Compound & Space group & Functional & Volume [Å³/atom] \\
\hline
Y3Ag3Si2Ge & P-62m & PET-OMat-S (machine-learned potential) & 20.5 \\